Calculations on orthorhombic perovskite GaLaO3 (+2.4% [100]/[010] shear strain) with r2SCAN yield an energy relative to the unstrained cell of 2.076 meV/atom and a shear stress of 1.969 GPa.